First-principles data

crystal  symmetry  system  functional  remark  result
NaCr3O8  C2/m, no. 12  -  DFT (LDA)  -  calculated widest band gap in the vicinity of the Fermi level 0.479 eV; calculated energy gap between occupied and unoccupied states 0.479 eV
Sr2As  I4/mmm, no. 139  -  PBE0  doubtful  calculated widest band gap in the vicinity of the Fermi level 0.425 eV
FePt4  I4/m, no. 87  -  PBEsol+SOC  -  DOS within ~0.2 eV of EF 1.226 states/eV per atom; largest single-site spin moment (m_max) 3.075 μ_B; largest absolute orbital contribution to an atom's magnetic moment 0.038 μ_B
In2AlP3  P21  neutral P vacancy (next to 3 Al and 1 In), 24-atom cell, from the pure elements  BEEF-vdW  doubtful: it includes the strain energy of another functional's geometry  E_form 3.33 eV
Fe2PtB2  P4/mbm, no. 127  -  SevenNet-l3i5 (machine-learned potential)  -  Hill-averaged shear modulus GH 48.89 GPa; modulus of elasticity (Hill average) 138.6 GPa; C11 404.6 GPa; C12 275.9 GPa; C13 243.9 GPa; C33 281.8 GPa
Sr3PtIn3Sn2  P31m, no. 157  neutral Sn-site vacancy, 27-atom supercell  DFT-r2SCAN  -  average outward movement of the atoms coordinating the defect site -0.033 angstrom; max. displacement of host atoms 0.116 angstrom
(001) lanthanum orthoantimonate surface  I4_1/a, no. 88  thickness t = 5.8 Å  optB88-vdW  doubtful: it includes the strain energy of another functional's geometry  surface formation energy 1.05 J/m²
TiMo3Se2Te6  P3m1, no. 156  substitutional Cl impurity at the Te site (site 1 of 6), 1/18 substitution  PET-OMat-S (machine-learned potential)  doubtful: it includes the strain energy of another functional's geometry  energy of substitution -0.24 eV
Co2NiCu  I-4m2  (100) surface, 3.5 Å film  HSE12s  doubtful: the run may have ended in a false, metastable or unconverged electronic or spin state  electron work function 4.21 eV
In3Ga2PSb4  R3m, no. 160  -  DFT-PBEsol  -  bulk modulus B0 48 GPa
KAuCdS2  P2/c  P substituting for S, 1 in 12  DFT-HSE06  -  unit-cell edge length a 5.589 angstrom; unit-cell edge length b 6.942 angstrom; length of lattice vector c 7.266 angstrom; average of the 3 shortest interatomic distances from the doping site 2.489 angstrom; volumetric strain based on volume per atom 0.861 %
Ni5Ga2Sb  I4/mmm, no. 139  neutral Ga-on-Sb antisite defect, 32 atoms per supercell, pure elements as reference  PET-OMat-S (machine-learned potential)  -  E_form -0.55 eV